Calculated properties

With DD-r²SCANH with spin-orbit coupling, we obtain for NaAgTe [Pnma] a calculated electronic band gap of 1.35 eV.